First-principles data

| compound | symmetry | system | functional | result | experimental value |
|---|---|---|---|---|---|
| SnSe | P3m1 | - | r2SCAN+rVV10 | calculated minimum vertical gap of the isolated monolayer minus its band gap 0.24 eV; monolayer ionization potential 6.10 eV; vacuum-level shift from one side of a freestanding layer to the other 0.72 eV; calculated E_g(monolayer) − E_g(bulk) 2.57 eV; total magnetic moment per area of an isolated single layer 0 μB per nm² | - |
| orthorhombic C1 Ge1 Li6 N2 | Imm2, No. 44 | - | hybrid DFT (HSE06) | calculated direct band gap 2.59 eV | - |
| orthorhombic B6 Ir1 W2 | Cmcm, No. 63 | - | DFT (r2SCAN) | shear elastic modulus 252 GPa; Young's modulus (Y) 600 GPa | - |
| tetragonal Be1 Eu1 O4 Si1 | I-4, No. 82 | - | DFT (r2SCAN) | site magnetic moment (max.) 6.77 Bohr magnetons; magnetization 0.94 T; energy change from FM to the most stable non-FM ordering 1 meV per magnetic atom | - |
| trigonal Ba1 O6 Sn1 W1 | P312, No. 149 | - | PBE0 | calculated band gap E_g 4.71 eV | - |
| T-La2CuO4 | I4/mmm | - | hybrid DFT (HSE06) | heat of formation -2.69 eV atom⁻¹ | - |
| rhombohedral I4 La8 Ru3 | R-3m, No. 166 | - | DFT (PBEsol) | heat of formation -0.75 eV atom⁻¹ | - |
| defect chalcopyrite CdIn2Te4 | I-4 | - | HSEsol | calculated direct band gap 1.65 eV; crystallographic density D_x 5.84 g/cm^3; formation energy with respect to competing phases -18 meV/atom | smallest direct gap 1.25 eV, density 5.9 g/cm³ (defect chalcopyrite) |
| tetragonal Al1 Hf2 Ti4 Zn1 | I4/mmm, No. 139 | - | DFT (r2SCAN) | magnetic moment per atom 0.00 μB/atom | - |
| TiO | P-62m | - | DFT (PBE) | shear elastic modulus 132 GPa; Young's modulus (Y) 329 GPa | - |
| AcZnPO | P4/nmm | - | DFT (r2SCAN) | heat of formation -2.07 eV atom⁻¹ | - |
| LiSb(BO3)2 | R-3c | - | DFT (r2SCAN) | magnetic moment per atom 0.00 μB/atom | - |
| wurtz-kesterite Li2ZnGeSe4 | - | - | r2SCAN+rVV10 | crystallographic density D_x 4.21 g/cm^3; formation energy with respect to competing phases -19 meV/atom; cohesive energy E_c 3.37 eV atom⁻¹ | density 4.193 g/cm³ (monoclinic, calculated from X-ray cell) |
| orthorhombic Pt2 Si1 Sn1 | Pmn21, No. 31 | compare: mixture | DFT (LDA) | calculated LDA band gap 0.00 eV | - |
| rhombohedral Mg1 N2 Zr1 | R-3m, No. 166 | - | DFT (PBE) | shear elastic modulus 121.9 GPa; Young's modulus (Y) 298 GPa | - |
| hexagonal Co2 In9 K1 | P6/mmm, No. 191 | double counting: fixed, kelvin: 600 | PBEsol+DMFT at 600 K with a fixed double counting, paramagnetic | E_g (DMFT, paramagnetic) 0.0 eV; mass enhancement m*/m from DFT+DMFT 1.2; coefficient of the T-linear electronic heat capacity per formula unit in DMFT 8.1 mJ/(mol K²); largest long-lived local moment along one axis in paramagnetic DMFT 0.1 Bohr magnetons; largest DMFT instantaneous local moment m_inst along the spin quantisation axis 1.38 Bohr magnetons | - |